DFT results

Calculations on H at the As position in indium aluminum arsenide (InAl3As4) (P-43m, cubic) (alloy with an ordered atomic arrangement) with DD-RSH-CAM yield a distance from the H atom to its nearest neighbour, Al (charge +2) of 1.73 Å, a displacement of the H atom from the lattice site (charge +2) of 0.98 Å, a distance from the H atom to its nearest neighbour, Al (charge 0) of 1.84 Å, a displacement of the H atom from the lattice site (charge 0) of 1.32 Å, a distance from the H atom to its nearest neighbour, Al (charge -1) of 1.59 Å and a displacement of the H atom from the lattice site (charge -1) of 1.14 Å.